Calculated properties

With PBE, we obtain for B82 InNi₂ a formation energy of -0.03 eV/atom.
Calculations on HgMg₇Se₆Te₂ (space group Amm2, #38) with r²SCAN+D3(BJ) (remark: doubtful: it includes the strain energy of another functional's geometry) yield a formation energy of -1.19 eV/atom.
With PBE, we obtain for PdLiSi₂ (space group Cmcm, #63) a formation energy of -0.31 eV/atom.
With PBE, we obtain for ZnIr₂B₂ (space group I4/mmm, #139) a formation energy of -0.30 eV/atom.
Calculations on InHfZrC (space group P6̄m2, #187) with LDA (remark: doubtful: it includes the strain energy of another functional's geometry) yield a formation energy of -0.80 eV/atom.
With PBEsol, we obtain for SnVH3 (space group Cmcm) (remark: doubtful: it includes the strain energy of another functional's geometry) a formation energy of 0.19 eV/atom.
With PBEsol+D3(BJ), we obtain for rock-salt indium monoselenide (space group Fm3̄m, #225) a formation energy of -0.44 eV/atom. Measurements on InSe (rhombohedral, R3m) find a formation enthalpy of -118 kJ/mol, or -0.6115 eV/atom (298 K).
Calculations on Hf₂CaSrO₆ (space group P4/mmm, #123) with PBE (remark: doubtful: it includes the strain energy of another functional's geometry) yield a formation energy of -3.31 eV/atom.
Calculations on HgPbS₂ (space group I4/mcm, #140) with r2SCAN yield a formation energy of -0.31 eV/atom.
With MACE-MPA-0 (machine-learned potential), we obtain for Ga₆AsSb₅ (space group Cm, #8) a formation energy of -0.18 eV/atom.
Calculations on PtPdSi₂ (space group P2₁/m, #11) with PBE yield a formation energy of -0.61 eV/atom.
Calculations on Cu3AsP2Cl2 (space group Fmm2) with PBE+D3 yield a formation energy of -0.11 eV/atom.
With MACE-MPA-0 (machine-learned potential), we obtain for VTaN₂ (space group Cm, #8) (remark: doubtful: it relaxed to a cell whose proportions differ from the given one's by over 8%) a formation energy of -0.87 eV/atom.
With PET-OMat-S+D3(BJ) (machine-learned potential), we obtain for ordered InAs₀.₅Sb₀.₅ (space group P3m1, #156) a formation energy of -0.08 eV/atom.
Calculations on A15 Ti₃Sb with PET-OMat-S (machine-learned potential) yield a formation energy of -0.38 eV/atom.
With PBEsol, we obtain for MoZrO₅ (space group Pmn2₁, #31) a formation energy of -2.56 eV/atom.